Computed values

| formula | case | method | remark | result |
|---|---|---|---|---|
| SiH3Cl* → SiH3* + Cl* on tetragonal MoSi2(112), Si-terminated, 9.7 CO nm⁻² precoverage | supercell area of 1.24 nm² | harmonic transition-state theory on RPBE//rev-vdW-DF2 | the layer has a lower arrangement that the search missed; the surface itself rearranges; counts from the reactant's rearranged layer; the top may be too high, as its layer is in a higher form than the reactant's; may include a further rebuilding of the surface; only an estimate, as no saddle converged | log10 of the reaction probability per collision from the gas (300 °C, if the layer doesn't block it) -32.9 |
| the reaction MoF6* → MoF5* + F* on Si-terminated Mo3Si(110) precovered with 3.0 N(CH3)2 per nm² | 1.35 nm² cell | harmonic transition-state theory on optB88-vdW//rev-vdW-DF2 | the same calculation in rev-vdW-DF2 missed its lab check on clean surfaces' barriers; the layer rearranges into a higher form than its reference, and a lower one may exist; any barrier to entering the layer is left out; may be too fast, as any rise to the separated fragments isn't counted | log10 of the reaction probability per collision from the gas (300 °C, if the layer doesn't block it) 0.0 |
| reaction Ti(C6H6)2* → Ti(cyclo[CCHCHCHCHCH])(C6H6)* + H* on Si-terminated C54-TiSi2(111) precovered with 5.5 I per nm² | supercell area of 1.82 nm² | harmonic transition-state theory on optB88-vdW//rev-vdW-DF2 | the same calculation in rev-vdW-DF2 missed its lab check on clean surfaces' barriers; the barrier may be too low, as DFT didn't follow the whole path; any barrier to entering the layer is left out; may be too fast, as any rise to the separated fragments isn't counted | log10 of the reaction probability per collision from the gas (300 °C, if the layer doesn't block it) -1.3 |
| step 1,3-cyclohexadiene* → cyclo[CH2CHCHCHCHCH]* + H* on Mo(110) bearing a precoverage of 10.7 CO per nm² | 1.12 nm² cell, chd: 1,3-cyclohexadiene | harmonic transition-state theory on optB88-vdW//rev-vdW-DF2 | the same calculation in rev-vdW-DF2 missed its lab check on clean surfaces' barriers; any barrier to entering the layer is left out; may be too fast, as any rise to the separated fragments isn't counted | log10 of the reaction probability per collision from the gas (300 °C, if the layer doesn't block it) -9.2 |
| O loss from WO2* to form WO* and O* on the Si-terminated (112) facet of tetragonal-phase WSi2 already carrying 16.9 Si adatoms per nm² | supercell area of 1.24 nm² | harmonic transition-state theory on optB88-vdW//rev-vdW-DF2 | the same calculation in rev-vdW-DF2 missed its lab check on clean surfaces' barriers; the layer has a lower arrangement that the search missed; the surface itself rearranges | log10 of the reaction probability per collision from the gas (300 °C) 0.0 |
| reaction Al(C2H5)2(EtCp)* → Al(C2H5)(EtCp)* + C2H5* on Al/Ru-terminated RuAl(110) | - | harmonic transition-state theory on optB88-vdW//rev-vdW-DF2 | the same calculation in rev-vdW-DF2 missed its lab check on barriers | log10 of the reaction probability per collision from the gas (300 °C) 0.0 |
| CH3CH2OH* → CH2CH2OH* + H* step on the (111) facet of Ir precovered with 1.9 hfac per nm² | 1.61 nm² cell, hfac: hexafluoroacetylacetonate | harmonic transition-state theory on optB88-vdW//rev-vdW-DF2 | the same calculation in rev-vdW-DF2 missed its lab check on clean surfaces' barriers; any barrier to entering the layer is left out | log10 of the reaction probability per collision from the gas (300 °C, if the layer doesn't block it) -0.9 |
| reaction TiCpCl3* → TiCl3* + (Cp)* on Al-terminated γ-TiAl(110) precovered with 7.3 CH3 per nm² | supercell area of 1.37 nm² | harmonic transition-state theory on r2SCAN+rVV10//rev-vdW-DF2 | the same calculation in rev-vdW-DF2 missed its lab check on clean surfaces' barriers; the saddle has no imaginary mode on a rigid slab; the surface itself rearranges; the energy of spin polarization is rev-vdW-DF2's; the program warned about an electronic state; counts from the reactant's rearranged layer; a lower path may have been missed; DFT didn't follow the whole path; the slab's lower magnetic state isn't used; may be too fast, as any rise to the separated fragments isn't counted | log10 of the reaction probability per collision from the gas (300 °C, if the layer doesn't block it) -10.8 |